Calculations on Sr₃LaCo₂O₈ (Amm2) (element: Co) with PBEsol+U+V (U and V by linear response) yield a PBEsol+U+V max. site moment of 2.82 μ_B.